formula  system  method  direction-averaged clamped-strain static permittivity  κ along the long axis a (static, fixed strain)  static dielectric constant along b at fixed strain  ε_c at fixed strain (static, polar axis)
Pca2₁ Hf₀.₅Zr₀.₅O₂ with Mg on 6.25% and Nb on 12.5% of the cation sites  zero external stress, random alloy modelled by one Hf₁₃Zr₁₃Nb₄Mg₂O₆₄ SQS  HSE06  25.2  21.5  27.1  27.2